DFT results

In5Ga2As3Sb4 (space group No. 8), neutral Ga vacancy defect (next to 3 As and 1 Sb), 42-atom simulation cell, with respect to the elemental phases by GGA-PBEsol (remark: doubtful) => ΔEf 1.72 eV
filled beta-Mn-type Mo3Ni2N, neutral H at an interstitial site, 24-atom simulation cell, with respect to the elemental phases by vdW-DF3-opt2 (remark: doubtful: it includes the strain energy of another functional's geometry) => ΔEf 0.16 eV
SnGe12Si (space group No. 160), neutral Ge vacancy defect (site 9 of 12), 42-atom simulation cell, with respect to the elemental phases by r²SCAN (remark: doubtful) => ΔEf 2.84 eV
Si3CSn2 (space group No. 8), neutral C vacancy defect, 36-atom simulation cell, with respect to the elemental phases by MS-B86bl (remark: doubtful: it includes the strain energy of another functional's geometry) => ΔEf 0.40 eV
ordered Hf0.5Ti0.5Rh3 (space group No. 123), neutral Rh on the Ti site, 32-atom simulation cell, with respect to the elemental phases by GGA-PBEsol => ΔEf 2.72 eV
ZrTi5C6 (space group No. 164), neutral C vacancy defect (site 2 of 3), 48-atom simulation cell, with respect to the elemental phases by GGA-PBEsol => ΔEf 1.00 eV
La2Ir4GaAs3 (space group No. 115), neutral Ir vacancy defect (site 3 of 3), 30-atom simulation cell, with respect to the elemental phases by HSE06 (remark: doubtful: it includes the strain energy of another functional's geometry) => ΔEf 1.10 eV
Sc3RuPd2 (space group No. 123), neutral Ru vacancy defect, 24-atom simulation cell, with respect to the elemental phases by MS0 (remark: doubtful: it includes the strain energy of another functional's geometry) => ΔEf 1.81 eV
Ti6N2O (space group No. 162), neutral N vacancy defect, 27-atom simulation cell, with respect to the elemental phases by r²SCAN => ΔEf 4.34 eV
Mg3La4 (space group No. 65), neutral Mg vacancy defect (site 1 of 2), 28-atom supercell, Mg-rich conditions by MACE-MPA-0 (machine-learned potential) => ΔEf 1.04 eV
YSc5N6 (space group P4/mmm), neutral N vacancy (site 3 of 4), 48-atom cell, from the pure elements by MACE-MPA-0 (machine-learned potential) => ΔEf 3.21 eV
Ti3Pd2Al2 (space group R-3m), neutral Ti vacancy (next to 6 Al, 6 Pd and 2 Ti), 28-atom cell, from the pure elements by SevenNet-0 (machine-learned potential) => ΔEf 1.57 eV
Bi4Sb2SeTe8, neutral Se on the Sb site in a sheet, 30-atom simulation cell, with respect to the elemental phases by r²SCAN (remark: doubtful) => ΔEf 1.20 eV
ordered In0.5Ga0.5S0.25Se0.75 (space group No. 1), neutral Ga vacancy defect (site 3 of 4), 32-atom simulation cell, with respect to the elemental phases by rVV10 (remark: doubtful) => ΔEf 2.05 eV
ordered In0.375Ga0.25Al0.375N (space group No. 35), neutral Ga vacancy defect (site 1 of 2), 32-atom simulation cell, with respect to the elemental phases by r²SCAN (remark: doubtful: the cell, or its vacuum, may be too small for this result) => ΔEf 6.19 eV
Ba3NbFe2O9 (space group P-3m1), neutral Ba vacancy (site 1 of 2), 30-atom cell, from the pure elements by r2SCAN+rVV10 => ΔEf 8.80 eV